At the r²SCAN+rVV10 level, BaSiO3(001) (P2_12_12_1) on top of CuGaS2(103) (I-42d) shows a work of separation of 0.775 J/m², a shortest distance across of 1.91 Å and an interface dipole of -2.87 eV.
According to r²SCAN+rVV10, Cu2CdSnTe4(103) (I-42m) on top of Ga2O3(100) (C2/m) has a work of separation of 0.314 J/m², a shortest distance across of 1.98 Å and an interface dipole of -0.172 eV.